DFT results

Task: estimate the r2SCAN result for the (121) surface of Y2OsPtAl2 [Pmc21].
Answer: specific surface energy 1.49 J/m2

Task: estimate the r2SCAN+rVV10 result for orthorhombic SrCa$_{2}$GeI$_{2}$ [F222].
Answer: bulk modulus B 27 GPa